* initially bare Si(100), with buckled dimers (p(2×2)), then modified (added HBr: 6.8 per nm²), recoil ejection of Br from the surface, kick along the outward normal to the Br atom, which has 1 Br-Si bond to the surface and is outermost, 1.18 nm² cell at 0 K: r²SCAN (remark: Bader's method divides the host's own bonds unreliably) mean Bader charge ⟨q_Si⟩ of its bonding partners before the recoil 1.83 e